Calculated properties

GaP (gallium phosphide), B-on-Ga substitution (B_Ga), charge-neutral by HSE06 → distance from B to P (the 4 nearest P) 2.07 Å, stretching force constant between B and P (the 4 nearest P) 4.7 eV/Å²